{"formula": "monoclinic AlNO4", "sg": "#4", "case": "(001) facet, 7.9 Å thin film", "xc": "DFT-r2SCAN", "valence band maximum below the vacuum level [eV]": 8.59}
{"formula": "orthorhombic CdP2", "sg": "#33", "case": "(010) facet, 5.5 Å thin film", "xc": "PBE+D3(BJ)", "valence band maximum below the vacuum level [eV]": 4.46}
{"formula": "monoclinic SiC", "sg": "#12", "case": "(100) facet, 19.9 Å thin film", "xc": "r²SCAN+D3(BJ)", "valence band maximum below the vacuum level [eV]": 4.18, "lab value": "SiC (cubic, F-43m): ionisation energy = 7 eV (photoemission threshold)"}
{"formula": "KCrS2", "sg": "R-3m", "case": "(11-20) surface, 7.2 Å film", "xc": "PW91", "valence band maximum below the vacuum level [eV]": 3.41}